Calculated properties

Task: estimate the CCSD(T)//ωB97X-D3(BJ) result for the gas-phase dissociative electron attachment e⁻ + In(SiMe3)Cl2 → In(SiMe3)Cl + Cl⁻ (remark: not checked against measurements).
Answer: thermochemical onset at 0 K 0.43 eV

Task: estimate the RPBE result for a regular bond between Si and O near the interface of monoclinic HfO₂(001) on non-crystalline SiO₂ (0.6 Å into the amorphous SiO2 from interface 2, total charge 0, reaction: Si-O + H2 → Si-H + H-O) (remark: one path at one site in one model; the bonds that change differ from those named; not checked against measurements).
Answer: ΔE‡ (forward) 2.94 eV, backward barrier 0.86 eV and energy difference between final and initial states, E_f − E_i 2.08 eV

Task: estimate the rev-vdW-DF2 result for the reaction 5 Ti(CH3)2Cp2(g) + 9 SiH2Cl2(g) → Ti5Si3(s) + 10 CpH(g) + 6 SiHCl3(g) + 10/3 CH3CH2CH3(g) + 8/3 H2(g) (remark: this method missed its lab check, putting depositions too far uphill).
Answer: ΔE_rxn (electronic) 0.16 eV, free energy of reaction, ΔG_r, at 200 °C and a partial pressure of 1 bar for each gas -4.91 eV, free energy of reaction, ΔG_r, at 300 °C and a partial pressure of 1 bar for each gas -5.99 eV and free energy of reaction, ΔG_r, at 400 °C and a partial pressure of 1 bar for each gas -7.04 eV

Q: What does r2SCAN + T-matrix give for Ag on Ge's site in zinc-blende GeSi [F-43m] (ordered model, charge -1) (remark: not checked against measurements; rough, as its electronic state depends on the k-points; the real, disordered material conducts heat much less well; sensitive to a small gap between the defect's levels)?
A: The frequency of the lowest phonon-scattering resonance, sharp or broad, determined from scattering phase shifts is 1.8 THz.

Q: What does G0W0@ωB97X-D3(BJ)//ωB97X-D3(BJ) give for gaseous InMe3(OH2) (name: aquatrimethylindium) (remark: not checked against measurements)?
A: The binding energy of occupied level 2 counted down from the HOMO, degenerate levels counted once is 11.9 eV, the binding energy of occupied level 3 counted down from the HOMO, degenerate levels counted once is 13.3 eV, the binding energy of occupied level 4 counted down from the HOMO, degenerate levels counted once is 13.5 eV, the binding energy of occupied level 5 counted down from the HOMO, degenerate levels counted once is 14.3 eV, the binding energy of occupied level 6 counted down from the HOMO, degenerate levels counted once is 16.2 eV and the binding energy of occupied level 7 counted down from the HOMO, degenerate levels counted once is 20.0 eV.

Task: estimate the r2SCAN on HSE06 geometries result for the Hf-Ti pair (Hf_Al–Ti_Al) in wurtzite AlN [P6₃mc] (charge 0, spin 1, about C1 symmetry, nucleus: Al with 4 N at 1.82 to 1.90 Å, 3.23 Å from the atom with the most spin) (remark: the isotropic part lacks core polarization).
Answer: ²⁷Al isotropic hyperfine coupling constant 25.4 MHz and axial part b of the aluminum-27 hyperfine interaction (A∥ = A_iso + 2b) 1.45 MHz

Task: estimate the r2SCAN+rVV10 result for the tetragonal polymorph of HfO₂ (P42/nmc) with 3.12% of its cation sites taken by Ba and 3.12% by W (stress-free, one quasi-random Hf30BaWO64 cell) (remark: the tetragonal cell is distorted, and is tetragonal only on average).
Answer: effective coordination number of oxygen 3.2 and mean bond length around O 2.120 Å

Q: What does harmonic transition-state theory on r2SCAN+rVV10//rev-vdW-DF2 give for Ru(acac)2(CO)₂* → Ru(acac)(CO)₂* + acac* on Ru(101̄5)/CH₃ (4.1 CH₃ per nm²) (1.69 nm² cell, acac: acetylacetonate) (remark: the same calculation in rev-vdW-DF2 missed its lab check on clean surfaces' barriers; DFT didn't follow the whole path; may be too fast, as any rise to the separated fragments isn't counted)?
A: The log10(k_f/s⁻¹) at 200 °C is 6.4, the log10(k_f/s⁻¹) at 300 °C is 7.4 and the log10(k_f/s⁻¹) at 400 °C is 8.1.